Calculated properties

According to DFT (PBEsol), Be2ZnSSe2 (Cmc21) has a calculated direct band gap of 3.290 eV.
According to r²SCAN+D3(BJ), MgZr3 (I4/mmm) ((001) biaxial strain, ε = +1.5%) has a calculated E_gap of 0.00 eV.